compound; case; theory; remark; vertical defect level above the valence band edge of amorphous ZrO2, charge state -1 to -2 [eV]; lattice relaxation energy following the vertical -1 → -2 transition [eV]; vertical defect level above the valence band edge of amorphous ZrO2, charge state -2 to -1 [eV]; lattice relaxation energy following the vertical -2 → -1 transition [eV]; ΔQ (-1/-2) [amu^½ Å]
interstitial-type O defect near the boundary of non-crystalline ZrO2 on non-crystalline Al2O3; in a-Al2O3 1.2 Å from interface 2, nearest neighbours 1 Al + 1 O + 1 Zr when q = 0, 2 Al + 1 Zr when q = -2; HSE06 hybrid DFT; "one site in one model; a metastable level; the defect moves or rebonds away from this site; not converged with the cell's size; its depth differs with its charge; this method missed its lab check; includes rebonding"; 4.03; 2.30; 0.24; 1.49; 13.4